* SiH₂ on W(110): optB88-vdW//rev-vdW-DF2 (remark: the same calculation in rev-vdW-DF2 missed its lab check) formation energy referenced to gas-phase SiH₄ and H₂ -1.79 eV
* water interstitial (H2O or 2 OH) in a-InGaZnO₄ (quench rate 3 K ps⁻¹), at a site beside a void where it rests at charge 0 as two hydroxyls, with O bonded to In at 2.20 Å, In at 2.29 Å, In at 2.44 Å, and O bonded to Ga at 1.91 Å, Zn at 1.98 Å, Fermi level at the conduction band minimum, against water vapour: HSE06 (remark: a learned potential made the glass; not checked against measurements, and a related check on crystals missed; without dispersion; one site in one model) formation energy in charge state 0 -0.94 eV
* BOC(CH₃)(CHC(CH₃)(O)) adsorbed on the Mo(321) surface: optB88-vdW//rev-vdW-DF2 (remark: the same calculation in rev-vdW-DF2 missed its lab check; some starts fell apart, so it may be short-lived) formation energy w.r.t. BH₃(g) + H₂O(g) + CH₄(g) + H₂(g) 0.78 eV
* interstitial O in amorphous In-Zn oxide (In:Zn = 5:1), at a site where it rests at charge 0 as a peroxide ion, with O bonded to In at 2.19 Å, In at 2.20 Å, In at 2.64 Å, and O bonded to In at 2.13 Å, In at 2.29 Å, Fermi level at the conduction band minimum, against ½O2: HSE06 (remark: a learned potential made the glass; not checked against measurements, and a related check on crystals missed; one site in one model) formation energy in charge state -2 0.30 eV
* Ir vacancy in the (100) surface of fcc Ir, ideal truncation of the bulk crystal: PBEsol (remark: not checked against measurements) formation energy relative to the bulk 0.83 eV
* CH₃CH₂C(O)CHCHCHCH on Ru(0001): RPBE//rev-vdW-DF2 (remark: the same calculation in rev-vdW-DF2 missed its lab check) reaction energy to form it from the gases CH₄, H₂O and H₂ 7.90 eV
* interstitial oxygen in amorphous indium zinc oxide (In:Zn = 1:1), site hosting a peroxide (O₂²⁻) unit at defect charge 0, one O lying 2.16 and 2.16 Å from two In, the other 2.01 Å from Zn and 2.23 Å from In, electron chemical potential at the CBM, ½O₂ reference state: r²SCAN (remark: a learned potential made the glass; not checked against measurements, and a related check on crystals missed; one site in one model) formation energy in charge state 0 0.50 eV, formation energy in charge state -2 -0.29 eV
* atomic O adsorbed on Si-terminated CoSi2(111) precovered with 16.1 Si per nm², in-plane cell area 1.12 nm²: RPBE//rev-vdW-DF2 (remark: the same calculation in rev-vdW-DF2 missed its lab check on clean surfaces) formation energy referenced to gas-phase H₂O and H₂ 0.15 eV, change in adsorption energy relative to the clean surface (positive = weaker binding) -0.04 eV
* one added water molecule (whole or as two hydroxyls) in amorphous In-Zn oxide (In:Zn = 2:1), at a site beside a void where it rests at charge 0 as two hydroxyls, with O bonded to Zn at 1.94 Å, In at 2.24 Å, and O bonded to Zn at 2.10 Å, In at 2.21 Å, In at 2.25 Å, Fermi level at the conduction band minimum, against water vapour: HSE06 (remark: a learned potential made the glass; not checked against measurements, and a related check on crystals missed; without dispersion; one site in one model) formation energy in charge state 0 -2.12 eV
* SiHI₂ adsorbed on the silicon-terminated (112) face of tetragonal MoSi₂ already covered with 19.4 molybdenum atoms per square nanometer, in-plane cell area 1.24 nm²: RPBE//rev-vdW-DF2 (remark: the same calculation in rev-vdW-DF2 missed its lab check on clean surfaces; an adsorbed state may be short-lived) reaction energy to form it from the gases HI, SiH₄ and H₂ -3.66 eV
* Ni(CH₂CHCH₂)(CH₂CHCH) on Ni(111): rev-vdW-DF2 (remark: this method missed its lab check) E_f [reference phases: Ni(s), CH₄(g), H₂(g)] 5.30 eV
* Ga vacancy near the interface of Al2O3 on GaN(0001), 3.4 Å into the GaN from interface 1, the Ga face, (0001), of GaN against Al2O3, at a site bonded to 4 N, Fermi level at the VBM of GaN, against α-Ga: HISS (remark: one site in one model; the defect moves or rebonds away from this site; includes a wider rearrangement of the stack; a hybrid's energy for a metal is a doubtful reference; not checked against measurements) defect formation energy in charge state +1 6.56 eV
* N on O's site in amorphous In-Ga-Zn oxide (In:Ga:Zn = 1:4:1), at an O site originally bonded to Ga at 1.82 Å, Ga at 1.83 Å, Zn at 2.02 Å, Fermi level at the conduction band minimum, against ½N2 and ½O2: HISS (remark: a learned potential made the glass; not checked against measurements, and a related check on crystals missed; one site in one model; includes a lasting rearrangement of the glass) formation energy in charge state +1 6.22 eV
* interstitial oxygen in amorphous gallium zinc oxide (Ga:Zn = 1:1), at a site where it rests at charge 0 as a peroxide ion, with O bonded to Ga at 1.94 Å, Zn at 2.05 Å, Zn at 2.06 Å, and O bonded to Zn at 1.95 Å, Zn at 2.33 Å, Zn at 2.41 Å, Fermi level at the conduction band minimum, against ½O2: r²SCAN (remark: a learned potential made the glass; not checked against measurements, and a related check on crystals missed; one site in one model) formation energy in charge state 0 0.89 eV, formation energy in charge state -2 -1.24 eV
* MoH2Cp adsorbed on Mo/N-terminated β-Mo2N(001): RPBE//rev-vdW-DF2 (remark: the same calculation in rev-vdW-DF2 missed its lab check) E_f [reference phases: Mo(s), CH₄(g), H₂(g)] 5.43 eV
* O interstitial near the amorphous SiO₂/amorphous InGaZnO₄ interface, d = 1.1 Å from interface 2 into a-InGaZnO₄, bonding: 3 In (q = +2), 1 Ga + 2 Zn (q = -2), EF = VBM of a-InGaZnO₄, reference: molecular O₂: HSE06 (remark: one site in one model; the defect moves or rebonds away from this site; not checked against measurements) defect formation energy in charge state +1 -0.33 eV, defect formation energy in charge state 0 0.85 eV